Computed values

compound	symmetry	system	method	remark	result	measured
polar orthorhombic zirconia	-	-	r2SCAN	-	optical dielectric constant 5.04; vibrational part of the static dielectric constant 20.8; optical refractive index 2.25; double refraction 0.068; below-gap reflectance 0.147; αe 4.68 Å³ per formula unit	ZrO2 (phase not stated): electronic permittivity = 4.8 (from refractive index squared), refractive index = 2.19, size of the birefringence = 0.07
monoclinic FeGeSe	P21/c	-	r2SCAN+SOC	The undoped crystal's own electrons and holes change the coefficient by 10 μV/K or more up to 10²⁰ per cm³ at 600 K and up to 10²⁰ at 900 K, and the second set's often at heavier doping and lower temperature too. Those values, of which some even have their sign reversed, hang on the gap, and on giving electrons and holes the same relaxation time. r2SCAN usually makes a gap too narrow	Seebeck coefficient at zero doping and T = 300 K -306 μV K⁻¹; Seebeck coefficient at zero doping and T = 600 K -202 μV K⁻¹; Seebeck coefficient at zero doping and T = 900 K -146 μV K⁻¹	-
Zn2MnTa2O8	C2/c	-	r2SCAN+U and HSE06	-	highest polar longitudinal optical phonon frequency 847 cm-1	-
monoclinic O3SnTa	C2	at 300 K	r2SCAN	-	cutoff frequency for 50% of the phonon heat transport in 100 nm grains 58 cm-1; cutoff frequency for 90% of the phonon heat transport in 100 nm grains 223 cm-1	-